compound  space group  system  theory  remark  result
a free-standing (-111) film of 5 cation layers cut from monoclinic (P21/c) ZrO2  -  with 2 H2O taken up on each face per 44 Å² cell  one-shot HSE06 on r2SCAN+rVV10 orbitals and geometries  the same calculation in r2SCAN+rVV10 missed its lab check  specific surface energy (mean of both faces, relative to the crystal and free H2O at 0 K) 0.22 J/m^2; ΔE_ads per H2O vs. the bare slab (exothermic if negative) -1.141 eV
a free-standing (101) film of 6 cation layers cut from rutile (P42/mnm) TiO2  -  at -2% biaxial strain, bare  PBEsol on r2SCAN+rVV10 geometries  not checked against measurements  specific surface energy (mean of both faces, relative to the equally strained crystal) 1.15 J/m^2; absolute vacuum-level difference between the two surfaces 0.00 eV
Al3Nb(110) surface  I4/mmm  outer planes as cut: AlNb/Al2/AlNb/Al2 at depths of 0.0/1.4/2.7/4.1 Å, axes: 3.8 × 3.8 × 8.6 Å  rev-vdW-DF2  not checked against measurements  specific surface energy (at mid-range chemical potentials) 2.71 J/m^2; specific surface energy (Al-poor limit) 2.54 J/m^2; specific surface energy (Al-rich limit) 2.88 J/m^2
unsupported (110) thin film of polar orthorhombic HfO2 (space group Pmn21) with a thickness of 5 metal-atom layers  -  Miller indices referred to a 3.4 × 5.1 × 3.8 Å cell, 1 HF adsorbed per 47 Å² surface cell on each side  PBEsol on r2SCAN+rVV10 geometries  not checked against measurements  specific surface energy (mean of both faces, relative to the crystal and free HF at 0 K) 0.61 J/m^2; excess energy over the bulk monoclinic (P21/c) polymorph and free HF molecules at 0 K 293.1 meV per cation; bulk energy of the parent phase with respect to monoclinic P21/c bulk 115.1 meV per cation; ΔE_ads per HF vs. the bare slab (exothermic if negative) -2.112 eV
Al2Cu(111) surface  I4/mcm  outer planes as cut: Al2/Al/Cu2/Al at depths of 0.0/0.6/0.8/1.0 Å, axes: 6.0 × 6.0 × 4.9 Å  rev-vdW-DF2  not checked against measurements  specific surface energy (at mid-range chemical potentials) 1.33 J/m^2; specific surface energy (Al-poor limit) 1.34 J/m^2; specific surface energy (Al-rich limit) 1.33 J/m^2
(11-20)-cut slab of B4 (wurtzite, P63mc) ZnO with 5 cationic layers and vacuum on both sides  -  clean surface  r2SCAN+rVV10  not checked against measurements  specific surface energy (mean of both faces) 1.35 J/m^2; excess energy over wurtzite bulk (P63mc) 490.7 meV per cation; absolute vacuum-level difference between the two surfaces 0.00 eV
free-standing (011) slab of polar orthorhombic (Pca21) Hf0.5Zr0.5O2 with 4 cation layers  -  polar c axis, layer-by-layer Hf/Zr ordering, OH⁻ and H⁺ adsorbed on the positive and negative faces respectively, each at 1 per 37 Å²  PBEsol on r2SCAN+rVV10 geometries  not checked against measurements  specific surface energy (mean of both faces, relative to the crystal and free H2O at 0 K) 0.99 J/m^2; excess energy over the bulk monoclinic (P21/c) polymorph and free H2O molecules at 0 K 636.5 meV per cation; bulk energy of the parent phase with respect to monoclinic P21/c bulk 55.2 meV per cation; H2O adsorption energy per pair of charges placed on the faces, relative to the clean slab (negative if exothermic) -3.162 eV
AlCu(001) surface  C2/m  outer planes as cut: Al/Al/Cu2/AlCu at depths of 0.0/0.2/1.5/2.8 Å, axes: 12.1 × 4.1 × 6.9 Å  optB88-vdW//rev-vdW-DF2  not checked against measurements  specific surface energy (at mid-range chemical potentials) 1.46 J/m^2